Calculations on Ti4CoRh in P4/mmm with MACE-MPA-0 (machine-learned potential) yield a B0 of 178 GPa. With DFT (PBEsol), we obtain for LiHfCoGe in F-43m a B0 of 150 GPa. With EAM (force field), we obtain for trigonal Pt2PdNi3 in P3m1 a B0 of 179 GPa. Calculations on MgHg3S2Se2 in Fmm2 with DFT (PBEsol) yield a B0 of 54 GPa. Calculations on rhombohedral La4ZnAg2In in R-3m with PET-MAD-S 1.6 (machine-learned potential) yield a B0 of 50 GPa. Calculations on tetragonal LaW2Si2C in P4/mmm with MACE-MPA-0 (machine-learned potential) yield a B0 of 186 GPa. With MACE-MPA-0 (machine-learned potential), we obtain for orthorhombic Na3ClI2 in Imm2 (remark: doubtful: it relaxed to a cell whose proportions differ from the given one's by over 8%) a B0 of 13 GPa. With DFT (PBEsol), we obtain for orthorhombic YbI2 (ytterbium diiodide) in Pnma a B0 of 21 GPa. Calculations on hexagonal Mg7Ga in P-6m2 with r2SCAN meta-GGA yield a B0 of 43 GPa. Calculations on Li3PtPd8 in R-3m with PET-OMAD-S (machine-learned potential) yield a B0 of 128 GPa. Calculations on tetragonal Ti2FeRuCo2Al2 in P-4m2 with DFT (PBEsol) yield a B0 of 212 GPa. Calculations on trigonal ordered Zn0.375Hg0.625Se0.5Te0.5 in P3m1 (Cm ordering, 50% unlike pairs) with PET-MAD-S 1.6 (machine-learned potential) yield a B0 of 46 GPa. Calculations on tetragonal UAsSe in P4/nmm with MACE-MPA-0 (machine-learned potential) yield a B0 of 82 GPa. In experiments on it, the bulk modulus is 99 GPa. With DFT (PBEsol), we obtain for orthorhombic Cs2ZnSi in Cmcm a B0 of 15 GPa. With MACE-MPA-0 (machine-learned potential), we obtain for orthorhombic CdZr3N in Cmcm a B0 of 129 GPa. Calculations on orthorhombic NbW5Mo6 in Immm with PET-OMat-S (machine-learned potential) yield a B0 of 264 GPa. Calculations on tetragonal RhCo3Ni2Pt6 in I4/mmm with MACE-MPA-0 (machine-learned potential) yield a B0 of 237 GPa. Calculations on hexagonal LaNiBi in P63/mmc with PET-OMat-S (machine-learned potential) yield a B0 of 71 GPa. With PET-OMat-S (machine-learned potential), we obtain for tetragonal ZrFeZn5 in P4/mmm a B0 of 88 GPa. Calculations on Y4SiGeSe2 in Cmmm with PET-OMat-S (machine-learned potential) yield a B0 of 70 GPa. Calculations on tetragonal BaCdBiBr in P4/nmm with vdW-DF-C09 yield a B0 of 36 GPa. With PET-OMat-S (machine-learned potential), we obtain for cubic Ta6NiAl in Pm-3 a B0 of 174 GPa. With PET-OMat-S (machine-learned potential), we obtain for fergusonite LuNbO4 in C2/c (on the lattice of DyNbO4) a B0 of 115 GPa. Calculations on monoclinic Al3Te2Se2 in C2/m (in the Sc3Te2Se2 lattice) with DFT (PBEsol) yield a B0 of 38 GPa. Calculations on Hf8Ru3Zn in P4/mmm with MACE-MPA-0 (machine-learned potential) yield a B0 of 150 GPa. With SevenNet-l3i5 (machine-learned potential), we obtain for BaIrAlO6 in P-31c a B0 of 81 GPa. Calculations on orthorhombic HfS2 (hafnium(IV) sulfide) in Pca21 with PET-OMat-S (machine-learned potential) yield a B0 of 98 GPa. Experimentally, HfS2 (P-3m1) has a bulk modulus of 31.9 GPa. With DFT (PBEsol), we obtain for trigonal KLi2IrH6 in P-3m1 a B0 of 22 GPa. Calculations on monoclinic RbHSe (rubidium hydroselenide) in P21/m with r2SCAN meta-GGA yield a B0 of 12 GPa. With DFT (PBEsol), we obtain for YScCS in P63mc a B0 of 122 GPa. Calculations on monoclinic Ti4AsSb2Bi in P2/m with MACE-MPA-0 (machine-learned potential) yield a B0 of 84 GPa. Calculations on tetragonal ReFeAl in I4mm with SevenNet-l3i5 (machine-learned potential) (remark: doubtful: it relaxed to a cell whose proportions differ from the given one's by over 8%) yield a B0 of 145 GPa.